DFT results

1. wurtzite MgTe (space group P63mc), +1.5% biaxial strain in the (0001) plane, other dimensions held: optB88-vdW directionally averaged hole effective mass (harmonic mean) 0.458 m_0, strain energy 3.906 meV atom⁻¹, mean in-plane normal stress in the tension-positive convention 1.163 GPa
2. AgRbS (space group I4/mmm, tetragonal): DFT-r2SCAN calculated Eg 1.94 eV